Simulation summary

Q: What does transition-state theory on r2SCAN+rVV10 (no better than guessing on published processes) give for the initial uptake of MoOF4 with no inhibitor on clean Mo(110) vs. amorphous TiO2 with 4.1 OH/nm² (precursor pressure of 10 Pa) (remark: this method missed its lab check on sticking probabilities; first steps on ideal surfaces, not a film's selectivity; one patch of a glass that a learned potential made; this approach missed its lab check on selectivity; uptake on Mo(110) may be too high)?
A: The log10[uptake rate on Mo(110) / uptake rate on TiO2] at 250 °C is 0.0, the log10[uptake rate on Mo(110) / uptake rate on TiO2] at 400 °C is 0.1 and the log10[uptake rate on Mo(110) / uptake rate on TiO2] at 550 °C is 0.6.

Task: estimate the HSE06-D3(BJ)//r2SCAN+rVV10 result for an inhibitor layer of butylphosphonic acid (bound by BuPO3H2 + OH* → PC4H10O3* + H2O) on amorphous HfO2 film surface with an areal OH density of 6.7/nm² (A = 1.19 nm² per cell) (remark: r2SCAN+rVV10 missed its lab check on layers' densities and losses; one patch of a glass that a learned potential made; sensitive to the site; some protons have moved).
Answer: saturation packing density, limited by available sites or by a loss of over 1.2 eV in energy gain relative to the first molecule 4.2 molecules per nm²

Q: What does HSE06 give for V_Si near the interface of Si0.75Ge0.25 grown pseudomorphically on Si(001) (3.4 Å from interface 1 on the Si0.75Ge0.25 side, site with 4 Si neighbors) (remark: one site in one model)?
A: The spin-only total magnetic moment of the supercell, charge state -2 is 0.00 μB and the d_min(Si–Si) across the vacancy, q = -2 is 2.51 Å.

Task: estimate the HSE06 result for O vacancy with added H near the amorphous HfO2/amorphous InGa3Zn2O8 interface (depth in a-InGa3Zn2O8 = 0.7 Å, relative to interface 2) (remark: one site in one model; a lower structure may be missing; the passivant doesn't stay bonded at the defect; a nearby site is lower; a lower state of another sort isn't counted; includes a wider rearrangement of the stack; its depth differs with its charge; not checked against measurements).
Answer: energy to release H to an interstitial site 4.9 Å into amorphous InGa3Zn2O8, Fermi level at the VBM of amorphous InGa3Zn2O8 -0.64 eV, hydrogen binding energy with respect to interstitial H 4.9 Å into amorphous InGa3Zn2O8 (positive = bound), Fermi level in the middle of the amorphous InGa3Zn2O8 band gap -0.64 eV and binding energy relative to interstitial H 4.9 Å into amorphous InGa3Zn2O8, bound positive, Fermi level at the amorphous InGa3Zn2O8 conduction band edge -0.64 eV